First-principles data

crystal, space group, case, theory, calculated band gap [eV]
InN4Sc3, "P4/mmm, tetragonal", "(110) slab, 4.6 Å thick film", HSE06+D3(BJ)-ATM, 1.9
GeSi2Sn, "P3m1, trigonal", "(11-20) slab, H-terminated 6.1 Å slab", PBE, 1.9